DFT results

BGaS₄Sr (P4/nbm) by r2SCAN0 -> theoretical lowest direct band-gap energy E_dir 4.608 eV